Calculated properties

formula & space group & case & theory & remark & result & measured \\
\hline
tetragonal GaNiTa & I4mm, No. 107 & - & PET-OMat-S (machine-learned potential) & - & c44 105.4 GPa; polycrystalline Poisson's ratio ν (Hill average) 0.344; speed of sound (longitudinal, polycrystalline) 4.651 km s⁻¹; v_t (polycrystal) 2.270 km s⁻¹; Debye temperature Θ_D from the average sound velocity 312.8 K & - \\
hexagonal YGaO3 & P63cm & In substituting for Ga, 1 in 6 & PBE0 & - & calculated widest band gap in the vicinity of the Fermi level 5.213 eV; calculated energy of the lowest unoccupied state relative to the highest occupied state 5.213 eV & - \\
monoclinic Pt4AlMg7 & C2, No. 5 & mid pair & CHGNet 0.3.0 (machine-learned potential) & doubtful: the cell, or its vacuum, may be too small for this result & pair interaction energy (negative = attractive) 0.025 eV & - \\
tetragonal CoRh2Hf & P4/mmm, No. 123 & - & PBEsol & doubtful: it relaxed to a cell whose proportions differ from the given one's by over 8% & electronic DOS in a window of about ±0.4 eV centered on the Fermi energy 1.178 states/eV per atom; near-E_F spin polarization -11.83 %; maximum site-projected spin moment 0.399 μB & - \\
tetragonal GaMgBa & P4/nmm, No. 129 & In_Mg center, substitution level 1/8 & PBEsol & - & electronic DOS in a window of about ±0.4 eV centered on the Fermi energy 0.681 states/eV per atom & - \\
rhombohedral NbZnF6 & R-3, No. 148 & (11-20) surface, 10.5 Å thick film & r2SCAN & - & electron affinity 4.0 eV & - \\
Ag2In2S3Te & C2 & P substituting for S (site 2 of 2), 1 in 12 & HSE06 & - & lattice parameter a 13.08 Å; lattice parameter b 5.978 Å; c-axis length 6.173 Å; average distance from the dopant site to its 4 nearest neighbors 2.499 Å; volumetric strain based on volume per atom -0.179 % & - \\
monoclinic In2SrBa2As4 & C2/m, No. 12 & - & r2SCAN & - & directionally averaged hole effective mass (harmonic mean) 0.617 m_e; polycrystalline shear modulus in the Voigt-Reuss-Hill approximation 21.26 GPa; aggregate Young's modulus Y (VRH) 54.08 GPa; polycrystalline Poisson's ratio ν (Hill average) 0.272; speed of sound (longitudinal, polycrystalline) 3.543 km s⁻¹ & - \\
cubic SiN2 & Pa-3, No. 205 & Mo_Si center, substitution level 1/16 & r2SCAN+rVV10 & - & substitutional energy 5.2 eV & - \\
orthorhombic PtRh2 & Pnma, No. 62 & V_Pt× center, 24-atom supercell & HSE06 & - & electronic DOS in a window of about ±0.4 eV centered on the Fermi energy 1.056 states/eV per atom & - \\
tetragonal CuAg2SiS4 & I-4, No. 82 & - & r2SCAN & - & electronic DOS in a window of about ±0.4 eV centered on the Fermi energy 0.574 states/eV per atom & - \\
hexagonal In3Pt2Ca3 & P-62m, No. 189 & (10-10) surface, 19.1 Å thick film & HSEsol & doubtful: it includes the strain energy of another functional's geometry & surface energy σ 1.0 J/m2 & - \\
CaTi2O4-type magnesium aluminum oxide & - & S_O center (next to 4 Al), doped with 2.5% sulfur & HSE06 & - & calculated widest band gap in the vicinity of the Fermi level 6.208 eV; calculated energy of the lowest unoccupied state relative to the highest occupied state 6.208 eV & - \\
stannite copper cadmium germanium sulfide & - & - & HSE12s & - & calculated E_gap 1.8 eV & Cu2CdGeS4 (orthorhombic, Pmn21): band gap = 2.05 eV \\
tetragonal ordered In0.2Al0.8P & I-4, No. 82 & (1 0 0) surface, 4.4 Å thick film & HSE06 & - & surface energy σ 1.2 J/m2 & - \\
monoclinic PtNi2IrSc2 & C2/m, No. 12 & - & HSE06 & - & bulk modulus K 185 GPa & - \\
orthorhombic CoW3B3 & Cmcm, No. 63 & - & r2SCAN & - & electronic DOS in a window of about ±0.4 eV centered on the Fermi energy 0.407 states/eV per atom & - \\
orthorhombic AlZn4Au3Sr2 & C222, No. 21 & Hg_Au center (5-fold site), substitution level 1/9 & PBEsol & - & lattice parameter a 5.989 Å; lattice parameter b 6.037 Å; c-axis length 11.35 Å; average distance from the dopant site to its 5 nearest neighbors 2.702 Å; volumetric strain based on volume per atom 0.802 % & - \\
tetragonal SnHf5Sb2 & I4/mcm, No. 140 & (1 0 1) surface, 10.0 Å thick film & SevenNet-l3i5 (machine-learned potential) & - & surface energy σ 1.0 J/m2 & - \\
tetragonal ZrS (zirconium monosulfide) & P4/nmm, No. 129 & (1 0 0) surface, 5.4 Å thick film & r2SCAN & doubtful: the cell's symmetry or starting geometry may have kept it from a lower structure & electronic DOS in a window of about ±0.2 eV centered on the Fermi energy 0.960 states/eV per atom & - \\
Ru3CoNiAl5 & P4mm & (110) surface, 4.2 Å film & BEEF-vdW & - & electronic DOS in a window of about ±0.2 eV centered on the Fermi energy 1.033 states/eV per atom; near-E_F spin polarization -22.18 %; maximum site-projected spin moment 1.156 μB & - \\
orthorhombic GdLiO2 & Pnma, No. 62 & (1 0 0) surface, 11.3 Å thick film & SevenNet-0 (machine-learned potential) & - & surface energy σ 1.1 J/m2 & - \\
trigonal Pd7Rh2 & P-31m, No. 162 & - & PBEsol & - & c33 355.6 GPa; c44 65.03 GPa; polycrystalline Poisson's ratio ν (Hill average) 0.352; speed of sound (longitudinal, polycrystalline) 5.120 km s⁻¹; v_t (polycrystal) 2.449 km s⁻¹; Debye temperature Θ_D from the average sound velocity 337.8 K & - \\
Ba2Pd3In & R-3m & neutral Pd-on-In antisite, 24-atom cell, from the pure elements & HSE06 & doubtful: it includes the strain energy of another functional's geometry & formation enthalpy -0.6 eV & - \\